DFT results

ωB97X-D3(BJ) predicts that the product complex of the gas-phase protolysis Sc(Me-amd)Cp2 + CH3OH → Sc(CH3O)Cp2 + HMe-amd (singlet; HMe-amd: N,N'-dimethylacetamidine, Me-amd: N,N'-dimethylacetamidinate) has a d(Sc–N) for the bond broken by the reaction of 2.30 Å, a Mayer bond order of the Sc–N bond broken in the reaction of 0.45, a d(H–O) for the bond broken by the reaction of 1.70 Å, a Mayer bond order of the H–O bond broken in the reaction of 0.12, a Sc-O internuclear distance for the bond formed in going from reactants to products of 1.97 Å and a Sc-O Mayer bond order (bond formed by the reaction) of 0.68.
ωB97X-D3(BJ) gives the transition state of the gas-phase protolysis Sc(Me-amd)3 + CH3OH → Sc(Me-amd)2(CH3O) + HMe-amd (singlet path; HMe-amd: N,N'-dimethylacetamidine, Me-amd: N,N'-dimethylacetamidinate) a r_Sc–N (breaking bond) of 2.19 Å, a MBO of the breaking Sc–N bond of 0.61, a r_H–O (breaking bond) of 1.08 Å, a MBO of the breaking H–O bond of 0.71, a Sc···O separation in the nascent bond of 2.20 Å and a forming-bond Sc-O Mayer BO of 0.45.
ωB97X-D3(BJ) gives the gas-phase protolysis Sc(Me-amd)3 + HI → Sc(Me-amd)2I + HMe-amd (HMe-amd: N,N'-dimethylacetamidine, Me-amd: N,N'-dimethylacetamidinate) a length of the reacting Sc–N bond in the first reactant of 2.18 Å, a Mayer bond order of the first reactant's reacting scandium–nitrogen bond of 0.99, a Hirshfeld stockholder charge of the first reactant's scandium atom of 0.50 e, a r(H-I) for the reacting bond of reactant 2 of 1.61 Å and a Mayer bond order in reactant 2 of the H–I bond involved in the reaction of 0.99.